crystal  symmetry  theory  result
orthorhombic KSrLaTe₇  Cmcm  rev-vdW-DF2  crystal density 5.51 g cm⁻³; decomposition energy ΔEd (compound minus competing phases) 69 meV atom⁻¹; DOS(EF) 0.30 per eV per atom
orthorhombic Zn₂VN₃  Cmc2₁  r2SCAN  crystal density 5.39 g cm⁻³; decomposition energy ΔEd (compound minus competing phases) -126 meV atom⁻¹; cohesive energy 4.24 eV atom⁻¹
Zn3SeS2  Cc  r2SCAN  crystal density 4.56 g cm⁻³; decomposition energy ΔEd (compound minus competing phases) 6 meV atom⁻¹; cohesive energy 3.07 eV atom⁻¹
triclinic Cu₃AlGeS₅  P1  r2SCAN  crystal density 4.09 g cm⁻³; decomposition energy ΔEd (compound minus competing phases) 22 meV atom⁻¹; cohesive energy 4.00 eV atom⁻¹
orthorhombic Ti₂AlGe₃  Amm2  r2SCAN  crystal density 5.96 g cm⁻³; decomposition energy ΔEd (compound minus competing phases) -7 meV atom⁻¹; cohesive energy 4.57 eV atom⁻¹; DOS(EF) 0.30 per eV per atom
MgWC2  R-3m  r2SCAN  crystal density 8.89 g cm⁻³; cohesive energy 5.99 eV atom⁻¹; DOS(EF) 0.187 per eV per atom
orthorhombic Tl₂AgBrCl₂  Pnma  r2SCAN  crystal density 6.10 g cm⁻³; decomposition energy ΔEd (compound minus competing phases) 11 meV atom⁻¹
trigonal Cu₁₅Zn₈GeS₂₄  P3m1  r2SCAN  crystal density 4.42 g cm⁻³; decomposition energy ΔEd (compound minus competing phases) 26 meV atom⁻¹; cohesive energy 3.54 eV atom⁻¹; DOS(EF) 0.54 per eV per atom
Ga2IrNb3O12  P21/c  r2SCAN  crystal density 6.69 g cm⁻³; decomposition energy ΔEd (compound minus competing phases) 81 meV atom⁻¹; cohesive energy 5.99 eV atom⁻¹
tetragonal Ag₂BeSiSe₄  I-42m  revTPSS  crystal density 5.30 g cm⁻³
monoclinic Na₃Se₄  C2  vdW-DF-cx  crystal density 3.38 g cm⁻³; decomposition energy ΔEd (compound minus competing phases) 85 meV atom⁻¹
MgAl2GeAs4  Pmn21  r2SCAN  crystal density 3.94 g cm⁻³; decomposition energy ΔEd (compound minus competing phases) 14 meV atom⁻¹; cohesive energy 3.51 eV atom⁻¹